Task: estimate the PBEsol on HSE06 geometries result for an Al dopant on a Hf site adjacent to a Ti dopant on a Hf site in ferroelectric orthorhombic HfO2 (charge 0, spin 1/2, about C1 symmetry, nucleus: Hf with 7 O at 2.05 to 2.29 Å, 3.57 Å from the atom with the most spin) (remark: a lower, rearranged state exists; the electron may be partly the host's own).
Answer: net spin on the atom (in its Voronoi cell) 0.001 electrons